Calculated properties

V2ZnN4 (Fd-3m) was studied in DFT (r2SCAN) (remark: without LO-TO splitting), where its highest Γ-point phonon frequency equals 803 cm^-1.
Within PBEsol+SOC, vanadium(II) chloride (C2/m) (+4.5% shear strain between [010] and [001]) is found to have a largest on-site spin moment of 2.499 μ_B and a magnitude of the largest atomic orbital magnetic moment of 0.030 μ_B.